Q: What does r2SCAN+rVV10 give for Sc3Ca2Sb4 (space group P21/c)?
A: The mean Bader basin volume (Ca) is 14.8 Å³, the mean Bader basin volume (Sc) is 12.8 Å³ and the mean Bader basin volume (Sb) is 40.9 Å³.

Q: What does r2SCAN give for CuIrZr2 (space group P21/m)?
A: The mean Bader basin volume (Zr) is 14.2 Å³, the mean Bader basin volume (Ir) is 26.2 Å³ and the mean Bader basin volume (Cu) is 17.4 Å³.

Q: What does r2SCAN+rVV10 give for La3AuTe2 (space group C2/m)?
A: The mean Bader basin volume (La) is 24.3 Å³, the mean Bader basin volume (Au) is 38.6 Å³ and the mean Bader basin volume (Te) is 42.0 Å³.

Task: estimate the r2SCAN result for Ga3Zn4AgY2 (space group P-4m2).
Answer: mean Bader basin volume (Y) 16.8 Å³, mean Bader basin volume (Ag) 21.1 Å³, mean Bader basin volume (Zn) 17.1 Å³ and mean Bader basin volume (Ga) 19.9 Å³